compound; symmetry; case; functional; remark; result
trigonal Mo3Se2Te6Zr; P3m1; -; HSE06; -; density of states within about 0.4 eV of the Fermi level 0.140 states/eV per atom
monoclinic CoNi2Pt6Zn3; C2/m; -; LDA; -; "density of states within about 0.4 eV of the Fermi level 0.883 states/eV per atom; spin polarisation near the Fermi level -27.45 %; largest spin moment on one atom 1.689 μB"
monoclinic BaLaO4Sr2; Cm; -; SOGGA; -; "density of states within about 0.4 eV of the Fermi level 0.209 states/eV per atom; energy of mixing from Ba3LaO4 and Sr3LaO4 in the C2/m structure 0.860 meV/atom"
Sn3As2Se6; P-3; -; PBEsol; doubtful; density of states within about 0.4 eV of the Fermi level 0.178 states/eV per atom
rhombohedral Cu4Ni2Sb3Sn3; R32; (11-20) plane strained biaxially by +2%; r²SCAN+SOC; -; density of states within about 0.4 eV of the Fermi level 0.395 states/eV per atom
orthorhombic InPdPtZr; Imm2; -; LAK; -; density of states within about 0.4 eV of the Fermi level 0.538 states/eV per atom
cubic In4PTe3; Pm-3m; -; LDA; -; "density of states within about 0.4 eV of the Fermi level 0.311 states/eV per atom; shear modulus (Hill average) 25.44 GPa; Young's modulus (Hill average) 66.74 GPa; highest zone-centre vibration of the computed cell 153.7 cm⁻¹; Poisson's ratio (Hill average) 0.311; longitudinal speed of sound in a polycrystal 3.677 km/s"
tetragonal InSc8; I4/mmm; -; r2SCAN; -; density of states within about 0.4 eV of the Fermi level 1.568 states/eV per atom
Co5Ge; P2/m; -; AM05; -; "density of states within about 0.4 eV of the Fermi level 1.314 states/eV per atom; spin polarisation near the Fermi level -55.05 %; largest spin moment on one atom 1.424 μB"
θ-Al2Cu; -; -; r²SCAN+SOC; -; density of states within about 0.4 eV of the Fermi level 0.319 states/eV per atom
W3TiV2C6; P3m1; -; vdW-DF-C09; -; density of states within about 0.4 eV of the Fermi level 0.486 states/eV per atom
TaVMn4Ga2; I4/mmm; -; r²SCAN+rVV10; doubtful; "density of states within about 0.4 eV of the Fermi level 0.458 states/eV per atom; spin polarisation near the Fermi level 21.87 %; largest spin moment on one atom 3.067 μB"
orthorhombic BPd2; Pnnm; -; PBEsol; -; density of states within about 0.4 eV of the Fermi level 0.264 states/eV per atom
orthorhombic CrMo3Ti2V6; Immm; -; HSE03; -; "density of states within about 0.4 eV of the Fermi level 1.060 states/eV per atom; energy of mixing from V2MoCr and V2MoTi in the Fm-3m structure -16.86 meV/atom"
rhombohedral Al5Bi3Ga2P4; R3m; -; HSE06; -; density of states within about 0.4 eV of the Fermi level 0.041 states/eV per atom
orthorhombic Hf6SeTe3; Amm2; -; HSE06+D3(BJ); -; "density of states within about 0.4 eV of the Fermi level 0.328 states/eV per atom; energy of mixing from Hf3Te2 and Hf3Se2 in the I4/mmm structure 12.83 meV/atom"